Simulation summary

## CHCHCHCC adsorbed on the Ru (10-11) facet
rev-vdW-DF2 results
smallest bond length between C of the adsorbate and Ru of the surface: 2.03 angstrom
max. C-C bond length (adsorbate): 1.46 angstrom
r(C–H) within the adsorbate: 1.10 angstrom

## amorphous HfO2 with 6.7 OH per nm², reaction CH3O3S* + H* → MeSO3H at a full inhibitor layer of methanesulfonic acid (bound by MeSO3H + OH* → CH3SO3* + H2O; 4.2 per nm²), 1.19 nm² cell
r2SCAN+rVV10 results
remark: this method missed its lab check on layers' densities and losses; one patch of a glass that a learned potential made
reaction energy after desorption of the gaseous product: 2.39 eV